Computed values

ordered NbFeSb0.75As0.25 (space group No. 215) was studied in DFT-PBEsol, where its formation energy equals -0.44 eV per atom.